First-principles data

Formula & Symmetry & System & Method & Remark & Result \\
\hline
K2PtS2 & Cmc21 & at 3 GPa & r2SCAN & - & calculated band gap 1.58 eV \\
WZrGe & P$\bar{6}$2m & - & HSE06 & doubtful: it includes the strain energy of another functional's geometry & formation energy -0.40 eV/atom \\
Cu$_{2}$YLaO$_{2}$Te$_{2}$ & P4mm & - & PBEsol & - & hole mass (harmonic mean over directions) 0.388 m_e; shear modulus (Hill average) 18.67 GPa; Young's modulus (Hill average) 51.92 GPa; elastic constant C11 161.0 GPa; elastic constant C12 47.58 GPa \\
Al$_{3}$In$_{3}$Sb$_{2}$As$_{4}$ & P3m1 & biaxial ε$_{∥}$ = -1%, (11$\bar{2}$0) plane & DSH & - & calculated smallest direct gap 1.022 eV \\